| compound | space group | functional | bulk modulus [GPa] |
|---|---|---|---|
| Al<sub>9</sub>O<sub>12</sub>(NO<sub>2</sub>)F<sub>2</sub> | No. 2 | r2SCAN+rVV10 | 80 |